DFT results

r²SCAN shifted to the HSE06 gap + SOC run on Rb8I4Br3Cl (space group #166) finished: refractive index at long wavelengths = 1.65, electronic permittivity = 2.73, refractive index at 589 nm = 1.68, birefringence at long wavelengths = 0.004, birefringence at 589 nm = 0.005, Abbe number = 31
r²SCAN+rVV10 shifted to the HSE06 gap run on Na3YU2Se6 (space group #12) finished: refractive index at long wavelengths = 2.73, electronic permittivity = 7.47, refractive index at 589 nm = 2.24, birefringence at long wavelengths = 0.677, birefringence at 589 nm = 0.259, onset of direct absorption at 1 per μm = 1.12 eV
r²SCAN+U shifted to the HSE06 gap run on MgFeF6 (space group #2) finished: refractive index at long wavelengths = 1.69, electronic permittivity = 2.87, refractive index at 589 nm = 1.79, birefringence at long wavelengths = 0.248, birefringence at 589 nm = 0.346, onset of direct absorption at 1 per μm = 2.99 eV
r²SCAN+rVV10 shifted to the HSE06 gap run on K2CaHgBr6 (space group #146) finished: refractive index at long wavelengths = 1.84, electronic permittivity = 3.39, refractive index at 589 nm = 1.91, birefringence at long wavelengths = 0.015, birefringence at 589 nm = 0.013, Abbe number = 17